Simulation summary

PBEsol predicts that ReTa₄W (#123) has an elastic constant C33 of 385.7 GPa, an elastic constant C44 of 95.67 GPa, a ν_VRH of 0.323, a polycrystalline longitudinal sound velocity of 4.631 km s⁻¹, an isotropic aggregate V_S of 2.367 km s⁻¹ and a Debye temperature derived from elastic moduli of 309.0 K.
PBEsol predicts that C₄NbSiV₂ (#156) has an elastic constant C33 of 344.3 GPa, an elastic constant C44 of 58.95 GPa, a ν_VRH of 0.337, a polycrystalline longitudinal sound velocity of 8.068 km s⁻¹, an isotropic aggregate V_S of 4.003 km s⁻¹ and a Debye temperature derived from elastic moduli of 591.1 K.
PBEsol predicts that Hg₂MgSe₆Zn₃ (#156) has an elastic constant C33 of 102.0 GPa, an elastic constant C44 of 15.76 GPa, a ν_VRH of 0.347, a polycrystalline longitudinal sound velocity of 3.647 km s⁻¹, an isotropic aggregate V_S of 1.764 km s⁻¹ and a Debye temperature derived from elastic moduli of 201.7 K.
PBEsol gives AlGaMg₃Se₆ (#160) an elastic constant C33 of 92.24 GPa, an elastic constant C44 of 10.14 GPa, a ν_VRH of 0.374, a polycrystalline longitudinal sound velocity of 4.203 km s⁻¹, an isotropic aggregate V_S of 1.885 km s⁻¹ and a Debye temperature derived from elastic moduli of 219.0 K.
PBEsol gives N₃NbTaV (#174) an elastic constant C33 of 663.8 GPa, an elastic constant C44 of 174.8 GPa, an isotropically averaged Drude plasma energy of 2.827 eV, an ω_p (basal plane) of 2.882 eV, an unscreened plasma frequency along c of 2.712 eV and an orientation-averaged ρλ product of 26.24 10⁻¹⁶ Ω m².
PBEsol predicts that AlB₈Mg₂Ta (#191) has an elastic constant C33 of 378.1 GPa, an elastic constant C44 of 74.78 GPa, a ν_VRH of 0.186, a polycrystalline longitudinal sound velocity of 8.677 km s⁻¹, an isotropic aggregate V_S of 5.390 km s⁻¹ and a Debye temperature derived from elastic moduli of 847.8 K.
PBEsol gives CuScY (#129) an elastic constant C33 of 110.0 GPa, an elastic constant C44 of 21.41 GPa, a ν_VRH of 0.358, a polycrystalline longitudinal sound velocity of 4.356 km s⁻¹, an isotropic aggregate V_S of 2.047 km s⁻¹ and a Debye temperature derived from elastic moduli of 245.5 K.
HSE06 gives CoCs₂FS₂ (#164) an elastic constant C33 of 105.1 GPa, an elastic constant C44 of 27.88 GPa, a ν_VRH of 0.243, a polycrystalline longitudinal sound velocity of 4.336 km s⁻¹, an isotropic aggregate V_S of 2.526 km s⁻¹ and a Debye temperature derived from elastic moduli of 297.2 K.
r2SCAN gives Be₂CaN₂ (#140) an elastic constant C33 of 134.1 GPa, an elastic constant C44 of 46.53 GPa, a ν_VRH of 0.251, a polycrystalline longitudinal sound velocity of 8.915 km s⁻¹, an isotropic aggregate V_S of 5.138 km s⁻¹ and a Debye temperature derived from elastic moduli of 775.1 K.
HSE06 gives InK₅O₂S (#123) an elastic constant C33 of 46.65 GPa, an elastic constant C44 of 13.74 GPa, a ν_VRH of 0.236, a polycrystalline longitudinal sound velocity of 3.972 km s⁻¹, an isotropic aggregate V_S of 2.336 km s⁻¹ and a Debye temperature derived from elastic moduli of 249.8 K.
PBEsol predicts that CdZnSi2Sb4 (I-4) has an elastic constant C33 of 76.34 GPa, an elastic constant C44 of 36.48 GPa, a highest phonon frequency at q = 0 for the cell used in the calculation of 336.1 cm^-1, a ν_VRH of 0.280, a polycrystalline longitudinal sound velocity of 4.146 km s⁻¹ and an isotropic aggregate V_S of 2.292 km s⁻¹.
HSE06 gives Ca2IrZnC (P4/mmm) an elastic constant C33 of 417.7 GPa, an elastic constant C44 of 29.69 GPa, a ν_VRH of 0.254, a polycrystalline longitudinal sound velocity of 4.928 km s⁻¹, an isotropic aggregate V_S of 2.829 km s⁻¹ and a Debye temperature derived from elastic moduli of 344.2 K.